Calculated properties

Ir(chd)(cyclo[C(CH2CH2)CHCHCHCH]) adsorbed on Ir(100), chd: 1,3-cyclohexadiene
functional: rev-vdW-DF2
remark: an adsorbate's ring lies on the surface, and has nearly left its metal; some starts fell apart, so it may be short-lived
adsorbate net charge from Bader charge analysis: -0.24 e
Δφ on adsorption at 1.86 nm² per adsorbate: -1.16 eV
harmonic ν_max of the adsorbate: 3097 cm^-1

N2 adsorbed on Mo(110) precovered with 1.1 PhMe per nm², 1.75 nm² of surface per periodic cell
functional: rev-vdW-DF2
adsorbate net charge from Bader charge analysis: -1.46 e
ΔWF on adsorption: -0.01 eV
harmonic ν_max of the adsorbate: 1074 cm^-1

HI coadsorbed with EtCp on Ru(0001) (EtCp preadsorbed at 1.9 nm⁻²), 1.59 nm² of surface per periodic cell
functional: rev-vdW-DF2
adsorbate net charge from Bader charge analysis: -0.05 e
ΔWF on adsorption: -0.12 eV
harmonic ν_max of the adsorbate: 1274 cm^-1